CaPb2UO6 (space group P2_1/c) was studied in r2SCAN, where its rigidity modulus equals 35.9 GPa, its Young modulus equals 88.0 GPa, its Poisson ratio equals 0.23, its crystallographic density D_x equals 8.32 g/cm³, its incompressibility K equals 50.9 GPa and its elastic anisotropy index Aᵁ equals 0.34.